{"compound": "hexagonal tantalum mononitride", "space_group": "P-6m2", "system": "V_N–P complex, P next to 6 Ta and 8 N, including the vacancy's formation, P taken from P2 gas, removed N referred to the pure element", "method": "r2SCAN+rVV10 on rescaled r2SCAN geometries", "remark": "not checked against measurements", "E_sol (no ZPE) [eV]": 2.32, "heat of solution with the ZPE correction calculated in r2SCAN [eV]": 2.39}
{"compound": "zinc-blende CdS", "space_group": "F-43m", "system": "interstitial Pd", "method": "DD-RSH-CAM", "remark": "a lower state may be missing; a further charge may be stable; this method missed its lab check", "q_min (lowest stable charge state) [e]": 0.00}
{"compound": "MoBr4 + CH4 → MoH(CH3)Br4 (gas phase, oxidative addition)", "method": "transition-state theory with Eckart tunneling on PW6B95-D3(BJ)//ωB97X-D3(BJ)", "remark": "the same calculation in ωB97M-V missed its lab check on rates; needs a change of spin, so may be far slower; may be far slower at low pressure", "log10(k_∞/cm³ molecule⁻¹ s⁻¹) at 100 °C on the singlet surface": -43.1, "log10(k_∞/cm³ molecule⁻¹ s⁻¹) at 200 °C on the singlet surface": -36.7, "log10(k_∞/cm³ molecule⁻¹ s⁻¹) at 300 °C on the singlet surface": -32.4, "log10(k_∞/cm³ molecule⁻¹ s⁻¹) at 400 °C on the singlet surface": -29.4}
{"compound": "the reaction AlH3(N(CH3)3)* → AlH2(N(CH3)3)* + H* on Mo(110) precovered with 2.9 (CH3)3CN per nm²", "system": "1.75 nm² cell", "method": "rev-vdW-DF2", "remark": "this method missed its lab check on clean surfaces' barriers; the clean surface's cell may differ in width", "ΔE_a,app (covered − clean), with gas-phase reference states [eV]": 0.99}